r2SCAN meta-GGA gives Ga at the coincidence interface of Al(111) with Ti-terminated TiN(111) (substituting on the most open Al site, one solute atom per 0.90 nm², matched at 13:12 surface cells, rotated by 16.1°, TiN strained by -1.7% and -1.7%) (remark: not checked against measurements; an idealized interface, with no sites tried inside the TiN) a dopant or impurity segregation energy, bulk Al substitutional site as zero (negative if trapped) of -0.31 eV.

r2SCAN meta-GGA predicts that fcc Al Σ11 (113)[1-10] symmetric tilt grain boundary containing Ga solute (one impurity atom per 0.93 nm²) (remark: this method missed its lab check) has a segregation energy at the most stable site, relative to a substitutional site in bulk Al (negative = favorable segregation) of -0.14 eV.